Calculated properties

Crystal	Symmetry	System	Method	Result
ZnSnO2	C2/m	CB electrons	HSE06+SOC	thermoelectric power (TEP) at 600 K with doping of 1e+18 per cubic centimetre -560 μV/K; thermoelectric power (TEP) at 600 K with doping of 1e+19 per cubic centimetre -362 μV/K; thermoelectric power (TEP) at 600 K with doping of 1e+20 per cubic centimetre -175 μV/K; thermoelectric power (TEP) at 600 K with doping of 1e+21 per cubic centimetre -49 μV/K
Cs2Hg3S4	Ibam	CB electrons	r2SCAN+SOC	thermoelectric power (TEP) at 600 K with doping of 1e+18 per cubic centimetre -443 μV/K; thermoelectric power (TEP) at 600 K with doping of 1e+19 per cubic centimetre -250 μV/K; thermoelectric power (TEP) at 600 K with doping of 1e+20 per cubic centimetre -93 μV/K